DFT results

Compound	Space group	System	Theory	Result
Ti₂SiSbTe₂	No. 115	lattice fixed to that of Ti₂SiAsTe₂	r2SCAN+D3(BJ)	C33 62.73 GPa; C44 25.62 GPa; ν (Hill average) 0.251
Cd$_{3}$Sn$_{2}$Se$_{3}$TeS	Cm	-	HSE06 hybrid DFT	ρ 5.238 g/cc; average nearest-neighbor distance 2.670 Å; a 21.25 Å; b lattice parameter 4.428 Å; c 6.577 Å; angle β between the conventional lattice vectors a and c 95.70 deg
ZrIrNiSn	R3m	under uniaxial strain of +2.4% in the [11$\bar{2}$0] direction, other dimensions fixed	r2SCAN meta-GGA	D(E) averaged from about 0.2 eV below to about 0.2 eV above E$_{F}$ 0.707 states/eV per atom; Fermi-surface average of v$_{F}$ 3.309 10⁵ m/s; energy difference ΔE with respect to the unstrained lattice 5.301 meV/atom; axial stress under uniaxial loading (tensile positive) 5.023 GPa
Y$_{2}$ZrIr$_{3}$	P4/mmm	-1% (001) biaxial strain	r2SCAN meta-GGA	atomic volume 19 Å³/atom